Simulation summary

Task: estimate the the study of a defect (r2SCAN, against HSE06's band edges) result for a P-on-S substitution (P(S)) in tetragonal AgBS2 [I-42d].
Answer: defect's formation energy in mid-gap, under the growth that favours it 1.19 eV

Task: estimate the the study of a defect (r2SCAN, against HSE06's band edges) result for a Bi-on-Ti substitution (Bi(Ti)) in orthorhombic calcium titanium oxide.
Answer: defect's formation energy in mid-gap, under the growth that favours it 1.00 eV and defect's formation energy in mid-gap on its cheapest site, under the growth that favours it 1.00 eV

Task: estimate the the study of a defect (r2SCAN, against HSE06's band edges) result for a Se-on-Si substitution (Se(Si)) in 4H-carborundum [P6_3mc].
Answer: defect's formation energy in mid-gap, under the growth that favours it 5.25 eV and defect's formation energy in mid-gap on its cheapest site, under the growth that favours it 5.25 eV

Q: What does the study of a defect (r2SCAN, against HSE06's band edges) give for interstitial N (N(i)) in cubic copper(I) tetracyanoborate [P-43m]?
A: The defect's formation energy in mid-gap, under the growth that favours it is 1.30 eV and the interstitial's formation energy in mid-gap, from its element is 1.30 eV.

Q: What does the study of a defect (r2SCAN, against HSE06's band edges, with one trapped carrier's self-interaction removed) give for a Sb-on-Se substitution (Sb(Se)) in cubic Zn8Se7S [F-43m]?
A: The defect's formation energy in mid-gap, under the growth that favours it is 1.16 eV and the defect's formation energy in mid-gap on its cheapest site, under the growth that favours it is 1.16 eV.

Task: estimate the the study of a defect (r2SCAN, against HSE06's band edges) result for an Ag-on-Al substitution (Ag(Al)) in rhombohedral aluminium monoxycarbide [R-3m].
Answer: defect's formation energy in mid-gap, under the growth that favours it 1.73 eV and defect's formation energy in mid-gap on its cheapest site, under the growth that favours it 1.73 eV

Task: estimate the the study of a defect (r2SCAN+rVV10, against HSE06's band edges) result for a H interstitial defect (H(i)) in trigonal K2PtC2 [P-3m1].
Answer: defect's formation energy in mid-gap, under the growth that favours it 1.35 eV

Q: What does the study of a defect (r2SCAN, against HSE06's band edges) give for interstitial O in Mg2AsN3 [Cmc21]?
A: The defect's formation energy in mid-gap, under the growth that favours it is 4.75 eV and the interstitial's formation energy in mid-gap, from its element is 0.14 eV.